DFT results

Compound; Symmetry; Method; Remark; E_f [eV/atom]; experimental value
In4GaP4As; Imm2, No. 44; hybrid DFT (HSE06); -; -0.35; -
ordered BCl1.5I1.5; P-6, No. 174; rVV10; -; -0.73; -
LaYV2O8; I-4; optB86b-vdW; -; -3.24; -
Hg3ZnTe4; Amm2; rev-vdW-DF2; -; -0.15; -
CaAgGeSi2; I4mm, No. 107; MS2; -; -0.05; -
Y3TiO; Pm-3m; DFT (r2SCAN); -; -1.17; -
ullmannite-type IrBiTe; -; DFT (PBEsol); -; -0.24; -
LiBSe2; I-42d, No. 122; PET-OMat-S+D3(BJ) (machine-learned potential); -; -0.58; -
intermetallic ScCo2Pb; Fm-3m, No. 225; rMS-RPBEl; -; -0.14; -
CeHI2; P6_3/mmc, No. 194; HSE06+D3(BJ); doubtful: it includes the strain energy of another functional's geometry; -1.79; -
Cd2SSe; P-4m2; DFT (PBEsol); -; -0.60; -
tin germanide SnGe5; P3m1, No. 156; DFT (r2SCAN); -; 0.04; -
cesium lithium selenide CsLiSe; P4/nmm, No. 129; DFT (LDA); -; -1.27; -
TaNbAs4; Cm; DFT (PBEsol); -; -0.56; -
zirconium ruthenium palladium silicide ZrRuPdSi2; I-4m2, No. 119; LAK; -; -0.73; -
potassium magnesium gold selenide KMgAuSe2; P2/c, No. 13; DFT (PBEsol); -; -0.90; -
Cu2CaGeSe4; I-42m, No. 121; LAK; doubtful: it includes the strain energy of another functional's geometry; -0.73; -
InGa2NAs2; Imm2, No. 44; hybrid DFT (HSE06); -; -0.14; -
ZnSb (zinc monoantimonide); P-1, No. 2; PET-OMat-S (machine-learned potential); -; -0.01; ZnSb (Pbca): formation enthalpy = -14.6 kJ/mol
Na2TlPSe4; I-42m, No. 121; hybrid DFT (HSE06); -; -0.69; -
LaAgGa2Al; I-4m2; DFT (PBEsol); -; -0.55; -
In4PAs2Sb; P-42m, No. 111; DFT (PBEsol); -; -0.14; -
Zr3Nb2TiN6; P3m1; vdW-DF2; -; -1.41; -
ordered Ta0.5Nb0.5Co5; C2/m, No. 12; rVV10; doubtful: it includes the strain energy of another functional's geometry; -0.08; -
LaLiSTe; R-3m; DFT (PBEsol); -; -1.67; -
intermetallic Nb3Ru; Immm, No. 71; PET-MAD-S 1.6 (machine-learned potential); -; -0.19; -
tin cadmium sulfide SnCdS2; P4/mmm, No. 123; DFT (LDA); -; -0.54; -
lead indium oxide Pb2In2O5; P4/mmm, No. 123; DFT (r2SCAN); -; -1.31; -
titanium vanadium molybdenum nitride Ti2VMoN2; Imm2, No. 44; optPBE-vdW; -; -1.00; -
lithium zinc gallium sulfide LiZn2GaS4; I-42m, No. 121; DFT (LDA); -; -1.01; -
scandium copper selenide ScCuSe2; C2/m, No. 12; DFT (r2SCAN); -; -1.30; -
Cd3In2GaP3Se3; Cm; AM05; -; -0.39; -